{"compound": "ScMgSb", "space_group": "No. 129", "method": "r2SCAN+rVV10", "theoretical density [g/cm3]": 4.62, "decomposition energy ΔEd (compound minus competing phases) [meV per atom]": 102, "atomisation energy per atom [eV/atom]": 3.59, "electronic DOS g(EF) [per eV per atom]": 0.37}
{"compound": "ScTe3", "space_group": "Cmcm", "method": "DFT-PBEsol", "theoretical density [g/cm3]": 6.50, "decomposition energy ΔEd (compound minus competing phases) [meV per atom]": 32, "electronic DOS g(EF) [per eV per atom]": 0.31}
{"compound": "ScZrVB6", "space_group": "No. 187", "method": "DFT (r2SCAN)", "theoretical density [g/cm3]": 4.97, "decomposition energy ΔEd (compound minus competing phases) [meV per atom]": 48, "atomisation energy per atom [eV/atom]": 6.62, "electronic DOS g(EF) [per eV per atom]": 0.17}
{"compound": "LiCdInP2", "space_group": "No. 115", "method": "DFT (r2SCAN)", "theoretical density [g/cm3]": 4.55, "decomposition energy ΔEd (compound minus competing phases) [meV per atom]": 66, "atomisation energy per atom [eV/atom]": 2.79}
{"compound": "Y3Zn2Al2Ge4As", "space_group": "No. 10", "method": "DFT (r2SCAN)", "theoretical density [g/cm3]": 5.35, "decomposition energy ΔEd (compound minus competing phases) [meV per atom]": -4, "atomisation energy per atom [eV/atom]": 4.15, "electronic DOS g(EF) [per eV per atom]": 0.12}
{"compound": "MgAl3SiN5", "space_group": "No. 4", "method": "r2SCAN+rVV10", "theoretical density [g/cm3]": 3.24, "decomposition energy ΔEd (compound minus competing phases) [meV per atom]": 12, "atomisation energy per atom [eV/atom]": 5.75}
{"compound": "Sr2ZnTaO6", "space_group": "No. 87", "method": "r2SCAN+rVV10", "theoretical density [g/cm3]": 6.91, "atomisation energy per atom [eV/atom]": 5.90, "electronic DOS g(EF) [per eV per atom]": 0.321}
{"compound": "Ti4Be5Si3", "space_group": "No. 10", "method": "DFT (r2SCAN)", "theoretical density [g/cm3]": 3.78, "atomisation energy per atom [eV/atom]": 4.81, "electronic DOS g(EF) [per eV per atom]": 0.413}
{"compound": "Ca2Sc4SiS5", "space_group": "No. 10", "method": "DFT (r2SCAN)", "theoretical density [g/cm3]": 3.13, "decomposition energy ΔEd (compound minus competing phases) [meV per atom]": 23, "atomisation energy per atom [eV/atom]": 5.32, "electronic DOS g(EF) [per eV per atom]": 0.24}
{"compound": "anti-ThCr2Si2-type La2BiO2", "method": "DFT (r2SCAN)", "theoretical density [g/cm3]": 7.23, "decomposition energy ΔEd (compound minus competing phases) [meV per atom]": -97, "electronic DOS g(EF) [per eV per atom]": 0.15}
{"compound": "Li2CrF4", "space_group": "No. 12", "method": "r2SCAN+U", "theoretical density [g/cm3]": 3.01}
{"compound": "TiO2-OI", "space_group": "Pbca", "expt.": "density 4.14 g/cm³ (brookite, specific gravity of mineral)", "method": "r2SCAN+U", "theoretical density [g/cm3]": 4.76, "decomposition energy ΔEd (compound minus competing phases) [meV per atom]": 88}
{"compound": "OsTc3N2", "space_group": "No. 156", "method": "DFT (r2SCAN)", "theoretical density [g/cm3]": 12.70, "atomisation energy per atom [eV/atom]": 6.05, "electronic DOS g(EF) [per eV per atom]": 0.716}
{"compound": "SrHoNiH5", "space_group": "P21/m", "method": "DFT (r2SCAN)", "theoretical density [g/cm3]": 5.99, "decomposition energy ΔEd (compound minus competing phases) [meV per atom]": 29}
{"compound": "Zr(TeO3)2", "space_group": "P21/c", "method": "r2SCAN+rVV10", "theoretical density [g/cm3]": 4.88, "decomposition energy ΔEd (compound minus competing phases) [meV per atom]": 43, "atomisation energy per atom [eV/atom]": 5.10}
{"compound": "Zr2ReCN", "space_group": "P4/nmm", "method": "DFT-PBEsol", "theoretical density [g/cm3]": 10.29, "decomposition energy ΔEd (compound minus competing phases) [meV per atom]": -16, "electronic DOS g(EF) [per eV per atom]": 0.22}